Computed values

Calculations on CaNTe (P21/c, no. 14) with r2SCAN+rVV10 yield an energy separation between the two highest valence bands of 0.02 eV.